First-principles data

Crystal; Symmetry; Functional; Volume [Å³/atom]
PdPt3P2Te6; C2/m; MACE-MPA-0 (machine-learned potential); 24.6
SrGeV2O8; C2/m; PET-OMat-S (machine-learned potential); 14.6